Relaxed structures from a DFT study of As on In's site near the interface of HfO2 on In-terminated InAs(001)

They can include metastable forms and reference structures, such as a clean host or a free molecule. Learned potentials proposed many of the starting structures, and made any amorphous part.

A periodic cell (As41H2Hf42In47O95, charge +2), relaxed in r2SCAN:
227
Lattice="12.2171 0 0 0 12.2171 0 -0.5656 0.4822 28.2393" pbc="T T T"
O 0.81 0.724 0.052
In 11.911 2.734 0.181
In 5.842 3.305 0.168
In 9.266 11.916 0.431
In 8.472 6.871 0.451
In 2.822 0.139 0.7
In 2.77 6.516 0.74
As 10.594 7.967 1.524
As 1.085 4.682 1.601
As 7.175 4.936 1.841
As 7.321 10.854 1.805
As 10.309 1.628 1.87
As 4.512 8.05 1.857
As 4.518 1.741 1.976
As 1.279 10.659 2.019
In 2.53 3.07 3.053
In 11.785 6.249 3.124
In 9.057 9.353 3.177
In 11.956 0.097 3.321
In 8.769 3.316 3.265
In 5.926 0.151 3.481
In 5.856 6.557 3.535
In 2.91 9.279 3.504
As 1.29 1.62 4.842
As 10.437 4.695 4.784
As 1.232 7.598 4.778
As 7.345 1.831 4.944
As 7.647 7.9 4.865
As 10.434 10.848 4.874
As 4.468 10.793 4.996
As 2.181 5.452 5.567
As 4.529 5.806 5.939
In 11.939 3.135 6.333
In 2.893 0.152 6.356
In 8.924 0.206 6.385
In 9.023 6.243 6.367
In 6.127 9.345 6.449
In 11.998 9.27 6.353
In 5.91 3.362 6.624
As 4.612 7.585 7.712
As 1.266 4.768 7.779
As 1.404 10.749 7.823
As 10.551 1.588 7.912
As 4.34 1.714 7.917
As 10.493 7.789 7.907
As 7.59 4.772 8.017
As 7.536 10.881 8.016
In 2.879 9.165 9.346
In 9.106 3.165 9.431
In 2.869 3.301 9.409
In -0.122 12.243 9.396
In 5.886 12.377 9.419
In 6.036 6.285 9.524
In -0.186 6.351 9.461
In 9.045 9.279 9.528
As 1.317 1.689 10.844
As 7.47 1.698 10.838
As 4.443 10.702 10.872
As 4.349 4.848 10.977
As 10.512 4.782 10.963
As 1.381 7.791 11.031
As 10.695 10.701 11.007
As 7.488 7.8 11.09
In 8.954 12.231 12.218
In 5.993 3.298 12.327
In 2.855 12.311 12.301
In -0.231 3.163 12.407
In 8.986 6.249 12.626
In 5.982 9.35 12.634
In 2.833 6.3 12.666
In 0.029 9.349 12.784
As 4.514 1.621 13.638
As 10.238 1.688 13.722
As 1.29 4.558 14.035
As 7.768 10.76 13.974
As 7.36 4.685 14.123
As 10.638 7.633 14.175
As 4.307 7.951 14.181
As 1.543 11.079 14.216
In 6.04 12.338 15.114
In 3.142 3.129 15.242
In 11.82 0.433 15.318
In 8.538 2.721 15.503
In 11.563 5.517 15.524
In 5.621 6.099 15.499
In 9.496 9.337 15.824
In 3.244 9.734 15.953
O 11.105 10.789 16.035
O 10.09 4.133 16.123
O 3.95 4.891 16.054
O 5.159 10.813 16.22
O 6.691 1.705 16.426
O 2.759 1.694 16.627
O -0.125 2.008 16.779
H 8.154 9.316 16.903
O 9.44 1.693 17.177
O 1.576 9.272 17.307
O 10.872 8.369 17.549
O 5.621 6.35 17.645
O 11.794 5.372 17.69
O 8.431 6.552 17.651
Hf -0.242 10.142 17.749
Hf 10.719 3.226 17.831
O 4.134 9.059 17.815
Hf 1.469 1.705 18.029
Hf 3.87 5.304 18.065
Hf 5.684 10.374 18.181
Hf 5.842 1.823 18.264
O 4.705 3.375 18.303
O 0.786 11.953 18.291
O 2.283 3.925 18.544
Hf 10.234 6.72 18.502
O 7.532 11.405 18.521
O 4.906 12.297 18.491
O 10.116 10.894 18.607
O 2.293 6.549 18.692
Hf 9.082 0.5 18.795
Hf 7.077 6.819 19
O 6.909 8.894 19.01
O 9.745 4.603 19.143
Hf 2.583 8.684 19.088
O 0.113 3.095 19.208
O 7.557 2.039 19.253
Hf 0.772 5.168 19.442
O 10.029 2.131 19.64
O 2.598 1.306 19.691
O 0.462 9.62 19.681
Hf 8.636 9.97 19.73
O 2.895 10.605 19.754
O 9.024 7.782 19.867
O 4.361 5.138 20.043
O 11.755 6.874 19.966
O 7.232 5.085 20.082
Hf 3.483 3.237 20.225
O 4.328 7.928 20.19
O 5.335 10.471 20.244
Hf 8.463 3.51 20.314
O 5.056 1.911 20.42
Hf 1.219 11.507 20.417
Hf 4.235 12.142 20.457
O 11.725 12.531 20.58
O 8.995 11.86 20.741
O 2.141 4.912 20.993
Hf 11.528 2.383 21.108
O 1.831 7.86 21.12
O 10.216 9.545 21.241
Hf -0.066 8.417 21.269
O -0.3 4.555 21.393
Hf 3.456 6.521 21.421
O 6.868 7.316 21.471
Hf 5.605 8.918 21.499
O 7.665 9.78 21.707
O 1.21 2.532 21.842
O 2.643 12.175 21.836
O 5.794 12.364 21.908
O 9.712 3.246 21.988
O 6.969 3.297 22.03
Hf 8.864 7.97 22.019
O 8.867 5.868 22.057
Hf 10.556 11.521 22.086
O 0.394 10.464 22.175
O 3.72 2.92 22.274
Hf 6.891 5.317 22.32
O 4.986 5.612 22.521
Hf 5.504 1.983 22.591
O 11.166 1.177 22.717
O 10.847 7.455 22.653
Hf 10.552 5.11 22.809
O 4.221 8.067 22.785
Hf 1.41 4.476 22.886
Hf 2.31 1.464 23.218
O 5.568 10.123 23.232
Hf 7.135 11.42 23.16
O 2.724 5.888 23.329
O 9.017 12.263 23.423
O 0.076 5.647 23.839
Hf 9.805 1.966 23.972
O 8.592 8.072 23.987
O 10.824 10.622 24.047
O 4.066 1.075 24.117
O 6.679 1.079 24.097
O 11.069 3.53 24.134
O 1.882 3.172 24.329
O 6.842 5.372 24.348
O 1.01 0.441 24.364
Hf 4.526 6.159 24.438
Hf 0.716 10.603 24.358
Hf 4.254 9.277 24.557
O 9.813 5.761 24.693
O 0.382 8.599 24.692
O 2.727 10.593 24.719
Hf 10.587 7.851 24.802
O 8.36 3.048 24.898
O 7.737 10.543 24.971
O 5.754 7.843 25.074
O 3.19 7.666 25.263
O 10.607 0.97 25.526
O 4.129 4.569 25.471
Hf 9.59 11.218 25.642
Hf 11.573 4.831 25.712
Hf 7.472 8.595 25.73
Hf 6.976 1.855 25.949
Hf 8.23 4.905 25.87
Hf 3.9 12.287 25.994
Hf 1.346 7.385 26.085
O 9.702 9.148 26.055
O 5.029 10.486 26.052
O 1.36 5.354 26.187
Hf 0.306 1.006 26.288
Hf 2.51 3.68 26.293
O 11.521 6.841 26.251
O 0.194 11.115 26.318
O 8.184 0.512 26.641
O 2.395 1.444 26.553
O 0.245 3.131 26.567
O 5.244 1.32 26.712
O 8.043 6.762 26.659
O 6.887 3.681 26.992
O 10.014 4.342 26.969
H 2.924 6.714 27.401
O 1.022 8.454 27.742
O 6.884 8.936 27.673
O 10.059 11.2 27.669
O 3.501 11.519 27.882
O 3.301 4.069 28.028
In -0.435 10.002 28.123
In 5.18 10.167 28.204

A periodic cell (As41H2Hf42In47O95, charge +1, net moment 1 μB), relaxed in r2SCAN:
227
Lattice="12.2171 0 0 0 12.2171 0 -0.5656 0.4822 28.2393" pbc="T T T"
O 0.866 0.71 0.048
In 12.016 2.754 0.235
In 5.884 3.245 0.182
In 8.568 6.87 0.414
In 9.297 11.901 0.44
In 2.84 0.081 0.723
In 2.75 6.502 0.75
As 10.636 7.964 1.571
As 1.198 4.622 1.714
As 7.314 4.89 1.738
As 4.528 8.031 1.825
As 7.361 10.79 1.782
As 4.57 1.642 1.901
As 10.364 1.613 1.859
As 1.29 10.642 2.05
In 2.912 3.209 3.21
In 11.863 6.239 3.159
In 9.032 9.291 3.232
In 8.842 3.301 3.264
In 5.988 0.112 3.431
In 12.002 0.123 3.363
In 5.882 6.404 3.378
In 2.971 9.288 3.502
As 1.358 1.701 4.798
As 10.444 4.727 4.815
As 1.284 7.674 4.825
As 7.424 1.756 4.899
As 4.294 4.822 4.875
As 7.506 7.841 4.862
As 10.455 10.825 4.875
As 4.453 10.859 4.989
As 1.982 5.436 5.602
In 11.998 3.174 6.34
In 2.827 0.178 6.371
In 8.948 0.164 6.391
In 5.856 3.253 6.431
In 8.948 6.244 6.367
In 5.998 9.323 6.448
In 12.001 9.287 6.395
As 4.331 1.705 7.917
As 10.507 1.655 7.899
As 1.295 4.799 7.903
As 7.403 4.777 7.923
As 10.463 7.774 7.904
As 1.35 10.808 7.883
As 4.443 7.831 7.963
As 7.492 10.856 8
In 5.87 0.169 9.416
In 8.998 3.245 9.36
In 12.022 12.31 9.401
In 2.879 3.276 9.451
In 5.905 6.287 9.498
In 12.01 6.384 9.505
In 2.849 9.307 9.465
In 9.011 9.276 9.516
As 7.454 1.723 10.824
As 1.279 1.707 10.874
As 10.44 4.806 10.944
As 4.311 4.846 11.027
As 10.653 10.715 11.002
As 4.43 10.806 10.97
As 7.426 7.794 11.059
As 1.338 7.853 11.079
In 8.929 12.254 12.207
In 5.99 3.31 12.336
In 11.93 3.2 12.391
In 2.818 12.374 12.361
In 8.938 6.272 12.614
In 5.968 9.363 12.634
In 2.789 6.335 12.677
In -0.02 9.376 12.804
As 4.503 1.664 13.672
As 10.218 1.696 13.727
As 1.248 4.581 14.031
As 7.754 10.78 13.974
As 7.348 4.697 14.137
As 10.587 7.651 14.181
As 4.295 7.965 14.185
As 1.515 11.092 14.243
In 6.022 12.351 15.118
In 3.106 3.163 15.247
In 11.802 0.442 15.322
In 8.526 2.724 15.508
In 11.529 5.537 15.522
In 5.605 6.11 15.498
In 9.46 9.364 15.819
In 3.236 9.741 15.953
O 11.08 10.797 16.041
O 10.073 4.139 16.132
O 3.923 4.918 16.058
O 5.152 10.82 16.223
O 6.692 1.708 16.435
O 2.739 1.709 16.618
O -0.136 2.015 16.781
H 8.143 9.333 16.931
O 9.436 1.694 17.184
O 1.571 9.268 17.307
O 5.619 6.35 17.648
O 10.869 8.372 17.551
O 11.789 5.378 17.689
O 8.43 6.553 17.652
Hf -0.249 10.141 17.744
Hf 10.711 3.23 17.832
O 4.133 9.062 17.813
Hf 1.46 1.706 18.027
Hf 3.867 5.307 18.07
Hf 5.684 10.375 18.18
Hf 5.842 1.83 18.27
O 4.699 3.377 18.296
O 0.786 11.952 18.282
O 2.279 3.929 18.546
Hf 10.235 6.724 18.501
O 7.533 11.406 18.527
O 4.909 12.3 18.489
O 10.118 10.899 18.613
O 2.292 6.552 18.693
Hf 9.082 0.502 18.803
Hf 7.076 6.816 19.001
O 6.904 8.893 19.018
Hf 2.582 8.685 19.085
O 0.111 3.097 19.204
O 9.748 4.607 19.15
O 7.558 2.042 19.262
Hf 0.768 5.171 19.442
O 10.03 2.134 19.644
O 2.598 1.303 19.682
O 0.463 9.622 19.676
Hf 8.638 9.97 19.73
O 2.897 10.607 19.747
O 9.025 7.786 19.862
O 4.362 5.132 20.046
O 11.757 6.878 19.965
O 7.232 5.082 20.077
Hf 3.474 3.236 20.23
O 4.335 7.923 20.181
O 5.333 10.471 20.241
Hf 8.467 3.513 20.323
O 5.051 1.914 20.418
Hf 1.223 11.509 20.411
Hf 4.236 12.144 20.455
O 11.727 12.532 20.569
O 8.997 11.86 20.747
O 2.14 4.921 20.989
Hf 11.537 2.384 21.106
O 1.839 7.868 21.114
O 10.223 9.544 21.239
Hf -0.059 8.423 21.27
O -0.294 4.553 21.387
Hf 3.462 6.522 21.416
O 6.878 7.313 21.47
Hf 5.615 8.916 21.49
O 7.674 9.776 21.697
O 1.228 2.534 21.825
O 2.647 12.179 21.829
O 5.805 12.365 21.895
O 9.724 3.242 21.991
O 6.975 3.298 22.028
O 8.878 5.861 22.042
Hf 8.875 7.964 22.013
Hf 10.568 11.52 22.085
O 0.403 10.464 22.167
O 3.728 2.93 22.274
Hf 6.901 5.316 22.329
O 4.996 5.621 22.515
Hf 5.508 1.98 22.59
O 10.856 7.451 22.647
O 11.189 1.173 22.71
Hf 10.562 5.106 22.808
O 4.226 8.073 22.771
Hf 1.416 4.479 22.884
Hf 7.151 11.421 23.148
Hf 2.317 1.467 23.219
O 5.584 10.121 23.223
O 2.732 5.891 23.322
O 9.034 12.266 23.418
O 0.085 5.651 23.834
Hf 9.835 1.958 23.977
O 8.604 8.065 23.976
O 10.841 10.627 24.043
O 4.082 1.07 24.094
O 6.693 1.073 24.084
O 11.1 3.522 24.128
O 1.883 3.172 24.322
O 6.858 5.359 24.346
O 1.019 0.433 24.351
Hf 4.532 6.152 24.433
Hf 0.729 10.598 24.364
Hf 4.267 9.269 24.547
O 9.828 5.747 24.682
O 0.389 8.593 24.688
O 2.746 10.591 24.707
Hf 10.596 7.838 24.802
O 8.384 3.037 24.884
O 7.757 10.542 24.954
O 5.764 7.83 25.058
O 3.199 7.662 25.258
O 4.141 4.548 25.434
O 10.634 0.96 25.527
Hf 9.608 11.213 25.645
Hf 11.587 4.819 25.716
Hf 7.479 8.594 25.716
Hf 7.002 1.835 25.94
Hf 8.255 4.886 25.877
O 9.713 9.143 26.043
O 5.057 10.464 26.038
Hf 3.915 12.271 25.985
Hf 1.357 7.377 26.089
O 1.375 5.346 26.182
O 11.531 6.83 26.25
Hf 0.337 1.006 26.291
Hf 2.536 3.673 26.292
O 0.223 11.111 26.318
O 2.423 1.447 26.504
O 8.212 0.497 26.64
O 0.266 3.127 26.579
O 8.085 6.764 26.619
O 5.273 1.288 26.694
O 6.91 3.654 26.968
O 10.034 4.343 26.969
H 2.908 6.72 27.404
O 1.02 8.451 27.738
O 6.915 8.913 27.658
O 10.086 11.188 27.665
O 3.496 11.484 27.843
O 3.357 4.075 28.001
In -0.408 10.009 28.144
In 5.183 10.129 28.192

A periodic cell (As41H2Hf42In47O95), relaxed in r2SCAN:
227
Lattice="12.2171 0 0 0 12.2171 0 -0.5656 0.4822 28.2393" pbc="T T T"
O 0.898 0.744 0.056
In 5.885 3.255 0.211
In 12.055 2.772 0.257
In 8.583 6.881 0.427
In 9.281 11.911 0.443
In 2.853 0.101 0.792
In 2.766 6.508 0.761
As 10.644 7.975 1.589
As 1.159 4.674 1.731
As 7.32 4.901 1.744
As 10.363 1.629 1.836
As 7.335 10.807 1.777
As 4.473 8.07 1.891
As 4.542 1.718 1.978
As 1.291 10.659 2.047
In 9.022 9.311 3.224
In 11.98 0.121 3.345
In 2.806 3.267 3.267
In 8.857 3.306 3.267
In 11.964 6.376 3.272
In 5.945 0.1 3.448
In 5.867 6.406 3.377
In 2.744 9.149 3.597
As 1.363 1.658 4.81
As 10.46 4.762 4.78
As 7.536 7.805 4.849
As 7.49 1.68 4.876
As 4.332 4.796 4.903
As 4.376 10.8 4.929
As 10.461 10.816 4.866
As 1.413 7.419 5.038
In 12.059 3.242 6.248
In 12.083 9.176 6.196
In 2.868 0.148 6.407
In 9.002 0.141 6.414
In 5.922 3.183 6.362
In 8.978 6.225 6.4
In 5.977 9.301 6.356
As 3.685 5.432 7.224
As 1.309 10.763 7.82
As 4.345 1.714 7.926
As 10.579 1.708 7.869
As 1.353 4.817 7.879
As 7.4 4.756 7.916
As 4.362 7.737 7.872
As 10.507 7.802 7.867
As 7.472 10.809 7.967
In 9.014 3.239 9.338
In 2.801 9.285 9.423
In -0.185 12.284 9.358
In 5.868 12.357 9.389
In 2.798 3.218 9.485
In 5.92 6.304 9.508
In 12.022 6.385 9.47
In 9.019 9.252 9.48
As 7.464 1.701 10.796
As 1.267 1.618 10.919
As 10.467 4.791 10.928
As 4.427 10.749 10.927
As 4.31 4.814 11.01
As 10.653 10.701 10.976
As 1.346 7.823 11.081
As 7.458 7.779 11.063
In 8.942 12.245 12.186
In 5.999 3.288 12.312
In 11.937 3.176 12.386
In 2.85 12.308 12.361
In 8.963 6.251 12.605
In 5.972 9.338 12.615
In 2.816 6.305 12.665
In -0.02 9.361 12.779
As 4.506 1.647 13.659
As 10.218 1.682 13.727
As 1.249 4.57 14.026
As 7.746 10.781 13.953
As 7.352 4.681 14.122
As 10.591 7.648 14.181
As 4.301 7.951 14.185
As 1.517 11.063 14.245
In 6.021 12.346 15.117
In 3.107 3.148 15.234
In 11.815 0.436 15.315
In 8.527 2.72 15.501
In 11.533 5.534 15.52
In 5.61 6.093 15.491
In 9.439 9.392 15.775
In 3.233 9.729 15.95
O 11.074 10.799 16.04
O 10.073 4.137 16.13
O 3.928 4.902 16.054
O 5.154 10.815 16.224
O 6.688 1.701 16.439
O 2.733 1.703 16.616
O -0.142 2.011 16.781
H 8.166 9.332 16.937
O 9.428 1.697 17.187
O 1.563 9.263 17.312
O 5.615 6.346 17.644
O 10.872 8.37 17.559
O 11.784 5.379 17.689
O 8.424 6.551 17.654
Hf -0.261 10.134 17.742
Hf 10.707 3.229 17.831
O 4.125 9.063 17.815
Hf 1.454 1.703 18.026
Hf 3.862 5.303 18.064
Hf 5.676 10.376 18.182
Hf 5.838 1.826 18.272
O 4.695 3.373 18.296
O 0.78 11.952 18.286
O 2.273 3.929 18.542
Hf 10.23 6.728 18.502
O 7.525 11.41 18.529
O 4.9 12.299 18.491
O 10.112 10.901 18.614
O 2.289 6.552 18.69
Hf 9.077 0.504 18.805
Hf 7.069 6.818 19
O 6.901 8.896 19.01
O 9.743 4.606 19.148
Hf 2.572 8.687 19.086
O 0.106 3.098 19.204
O 7.552 2.043 19.265
Hf 0.761 5.171 19.44
O 10.024 2.135 19.645
O 2.594 1.308 19.681
O 0.454 9.625 19.678
Hf 8.631 9.971 19.729
O 2.889 10.607 19.751
O 9.018 7.79 19.862
O 4.356 5.134 20.039
O 11.752 6.879 19.967
O 7.227 5.086 20.076
Hf 3.469 3.236 20.228
O 4.331 7.928 20.183
O 5.325 10.471 20.244
Hf 8.461 3.517 20.323
O 5.046 1.912 20.418
Hf 1.213 11.509 20.414
Hf 4.228 12.144 20.459
O 11.721 12.536 20.573
O 8.991 11.863 20.748
O 2.136 4.92 20.984
Hf 11.529 2.389 21.108
O 1.832 7.87 21.112
O 10.214 9.548 21.239
Hf -0.067 8.427 21.273
O -0.3 4.557 21.384
Hf 3.457 6.523 21.412
O 6.87 7.317 21.472
Hf 5.606 8.92 21.498
O 7.664 9.781 21.699
O 1.218 2.534 21.828
O 2.638 12.183 21.829
O 5.797 12.365 21.898
O 6.966 3.302 22.029
O 9.717 3.252 21.988
O 8.871 5.867 22.04
Hf 8.866 7.97 22.017
Hf 10.56 11.524 22.089
O 0.392 10.465 22.168
O 3.721 2.934 22.27
Hf 6.896 5.319 22.336
O 4.989 5.622 22.509
Hf 5.499 1.981 22.592
O 10.848 7.458 22.648
O 11.171 1.18 22.709
Hf 10.554 5.112 22.808
O 4.22 8.073 22.776
Hf 1.409 4.484 22.88
Hf 2.309 1.469 23.228
O 5.572 10.127 23.23
Hf 7.142 11.426 23.159
O 2.723 5.899 23.312
O 9.025 12.27 23.422
O 0.079 5.654 23.831
Hf 9.831 1.961 23.99
O 8.594 8.075 23.977
O 10.83 10.631 24.046
O 4.079 1.074 24.091
O 6.686 1.079 24.085
O 11.09 3.528 24.126
O 1 0.44 24.347
O 1.877 3.182 24.315
O 6.847 5.37 24.346
Hf 4.524 6.164 24.426
Hf 0.717 10.607 24.377
Hf 4.256 9.278 24.559
O 9.821 5.757 24.676
O 0.379 8.599 24.692
O 2.734 10.601 24.71
Hf 10.586 7.848 24.805
O 8.374 3.048 24.878
O 7.741 10.549 24.963
O 5.755 7.838 25.062
O 3.186 7.669 25.256
O 4.129 4.559 25.419
O 10.632 0.966 25.532
Hf 11.577 4.826 25.716
Hf 7.468 8.599 25.731
Hf 9.598 11.222 25.652
Hf 6.994 1.85 25.941
Hf 8.253 4.893 25.888
O 9.699 9.15 26.045
Hf 3.908 12.282 26.004
Hf 1.346 7.386 26.1
O 5.031 10.458 26.06
O 1.365 5.354 26.186
Hf 0.341 1.011 26.307
Hf 2.53 3.682 26.287
O 11.521 6.838 26.25
O 0.216 11.118 26.325
O 2.417 1.464 26.469
O 8.204 0.511 26.634
O 0.256 3.135 26.57
O 8.083 6.772 26.622
O 5.267 1.302 26.695
O 6.905 3.663 26.972
O 10.02 4.358 26.959
H 2.904 6.727 27.405
O 1.015 8.46 27.742
O 6.902 8.911 27.667
O 10.075 11.205 27.661
O 3.494 11.527 27.866
O 3.366 4.069 27.987
In -0.424 10.015 28.172
In 5.153 10.113 28.223

A periodic cell (As41H2Hf42In47O95), relaxed in r2SCAN:
227
Lattice="12.2171 0 0 0 12.2171 0 -0.5656 0.4822 28.2393" pbc="T T T"
O 0.85 0.749 0.036
In 12.009 2.757 0.237
In 5.904 3.274 0.22
In 8.672 6.909 0.404
In 9.292 11.906 0.456
In 2.878 0.178 0.696
In 2.764 6.544 0.767
As 1.204 4.636 1.689
As 7.44 4.894 1.677
As 10.703 7.979 1.656
As 7.359 10.797 1.799
As 10.364 1.617 1.87
As 4.552 8.04 1.857
As 4.561 1.725 1.971
As 1.312 10.756 2.002
In 11.905 6.172 3.233
In 2.82 3.249 3.287
In 8.871 3.301 3.303
In 5.965 6.325 3.317
In 9.029 9.298 3.272
In 12.002 0.15 3.397
In 5.979 0.128 3.45
In 2.916 9.353 3.458
As 1.339 7.687 4.85
As 1.318 1.733 4.865
As 7.439 1.745 4.918
As 10.467 4.703 4.874
As 4.367 4.809 4.852
As 7.486 7.836 4.863
As 10.477 10.817 4.898
As 4.443 10.864 4.989
As 3.636 7.068 5.583
In 2.855 0.21 6.381
In 8.991 0.183 6.414
In 8.968 6.28 6.369
In 12.013 9.259 6.425
In 5.858 3.223 6.461
In -0.088 3.323 6.484
In 5.997 9.341 6.486
As 1.494 4.991 7.763
As 10.553 1.699 7.891
As 7.423 4.769 7.908
As 4.35 7.736 7.882
As 10.496 7.735 7.949
As 1.35 10.826 7.877
As 4.293 1.738 7.973
As 7.511 10.869 8.004
In 8.996 3.226 9.365
In 2.684 3.333 9.392
In -0.15 6.178 9.427
In 12.008 12.311 9.405
In 5.843 12.374 9.41
In 5.853 6.195 9.479
In 9.003 9.242 9.509
In 2.787 9.263 9.454
As 7.435 1.706 10.819
As 1.264 1.672 10.906
As 4.401 10.759 10.937
As 4.253 4.782 11.017
As 10.409 4.789 10.965
As 7.372 7.756 11.013
As 10.64 10.694 10.994
As 1.277 7.788 11.051
In 8.929 12.248 12.19
In 5.965 3.293 12.326
In 2.818 12.334 12.348
In 11.906 3.18 12.392
In 2.782 6.331 12.645
In 8.901 6.264 12.592
In 5.941 9.329 12.604
In -0.029 9.34 12.778
As 4.48 1.646 13.669
As 10.205 1.673 13.741
As 7.717 10.775 13.941
As 1.228 4.583 14.022
As 7.327 4.681 14.13
As 10.55 7.648 14.172
As 4.28 7.947 14.186
As 1.509 11.057 14.235
In 6.002 12.345 15.115
In 3.076 3.154 15.231
In 11.813 0.423 15.311
In 8.515 2.718 15.502
In 11.509 5.538 15.515
In 5.588 6.09 15.49
In 9.409 9.415 15.743
In 3.227 9.726 15.948
O 11.063 10.791 16.042
O 10.062 4.133 16.135
O 3.909 4.898 16.064
O 5.149 10.809 16.228
O 6.681 1.693 16.441
O 2.726 1.704 16.618
O -0.149 1.999 16.785
H 8.184 9.331 16.953
O 9.418 1.695 17.191
O 1.563 9.256 17.313
O 5.611 6.337 17.649
O 10.882 8.356 17.57
O 11.78 5.371 17.692
O 8.425 6.54 17.659
Hf -0.269 10.117 17.737
Hf 10.703 3.222 17.829
O 4.126 9.054 17.815
Hf 1.449 1.693 18.026
Hf 3.86 5.294 18.069
Hf 5.676 10.367 18.181
Hf 5.836 1.819 18.272
O 4.692 3.365 18.304
O 0.783 11.942 18.286
Hf 10.231 6.72 18.504
O 7.525 11.401 18.53
O 4.901 12.291 18.494
O 2.272 3.92 18.551
O 10.115 10.896 18.617
O 2.288 6.544 18.696
Hf 9.075 0.497 18.804
Hf 7.068 6.809 18.999
O 6.9 8.886 19.012
Hf 2.574 8.679 19.083
O 0.104 3.089 19.205
O 9.742 4.595 19.155
O 7.549 2.034 19.269
Hf 0.76 5.163 19.44
O 10.024 2.125 19.65
O 2.59 1.291 19.683
O 0.456 9.618 19.678
Hf 8.634 9.963 19.725
O 2.894 10.596 19.753
O 9.02 7.784 19.865
O 4.355 5.121 20.048
O 11.752 6.869 19.975
O 7.228 5.078 20.082
Hf 3.464 3.227 20.232
O 4.336 7.917 20.186
O 5.331 10.464 20.246
Hf 8.462 3.506 20.324
O 5.042 1.904 20.425
Hf 1.217 11.504 20.402
Hf 4.231 12.134 20.46
O 11.723 12.528 20.572
O 8.991 11.853 20.748
O 2.133 4.917 20.99
Hf 11.534 2.38 21.106
O 1.836 7.865 21.115
O 10.219 9.542 21.241
Hf -0.062 8.42 21.271
O -0.297 4.544 21.388
Hf 3.458 6.515 21.413
O 6.876 7.31 21.476
Hf 5.611 8.911 21.497
O 7.669 9.773 21.698
O 1.23 2.53 21.821
O 2.642 12.172 21.831
O 5.8 12.358 21.901
O 9.719 3.239 21.994
O 6.969 3.294 22.033
O 8.877 5.86 22.044
Hf 8.873 7.964 22.015
Hf 10.566 11.518 22.085
O 0.398 10.46 22.171
O 3.725 2.93 22.278
Hf 6.901 5.313 22.332
O 4.995 5.62 22.512
Hf 5.503 1.975 22.594
O 11.191 1.172 22.714
O 10.854 7.452 22.653
Hf 10.561 5.106 22.808
O 4.224 8.067 22.779
Hf 1.415 4.473 22.885
Hf 2.318 1.462 23.218
O 5.584 10.116 23.233
Hf 7.152 11.42 23.15
O 2.729 5.888 23.317
O 9.03 12.273 23.408
O 0.086 5.649 23.831
Hf 9.829 1.959 23.972
O 8.602 8.071 23.977
O 10.836 10.636 24.047
O 4.079 1.067 24.098
O 6.694 1.073 24.084
O 11.099 3.522 24.125
O 1.883 3.167 24.322
O 6.857 5.365 24.347
O 1.024 0.435 24.358
Hf 4.528 6.156 24.428
Hf 0.72 10.601 24.371
Hf 4.263 9.267 24.556
O 9.83 5.747 24.679
O 0.382 8.596 24.697
O 2.741 10.588 24.721
Hf 10.59 7.838 24.808
O 8.385 3.043 24.88
O 7.759 10.55 24.958
O 5.759 7.829 25.073
O 3.19 7.66 25.257
O 4.138 4.547 25.415
O 10.628 0.966 25.526
Hf 11.589 4.822 25.713
Hf 7.476 8.601 25.72
Hf 9.61 11.218 25.661
Hf 7.003 1.838 25.943
Hf 8.254 4.889 25.882
O 9.712 9.147 26.046
Hf 3.917 12.26 25.998
Hf 1.352 7.385 26.103
O 5.052 10.45 26.054
O 1.378 5.353 26.181
Hf 0.329 1.017 26.29
Hf 2.539 3.681 26.291
O 11.53 6.831 26.255
O 0.206 11.122 26.319
O 2.425 1.448 26.529
O 8.216 0.504 26.648
O 0.27 3.138 26.566
O 8.112 6.778 26.608
O 5.279 1.278 26.688
O 6.907 3.656 26.962
O 10.032 4.345 26.964
H 2.894 6.724 27.414
O 1.018 8.469 27.745
O 6.955 8.926 27.666
O 10.076 11.185 27.678
O 3.518 11.512 27.866
O 3.384 4.076 27.985
In -0.402 10.032 28.176
In 5.188 10.115 28.216
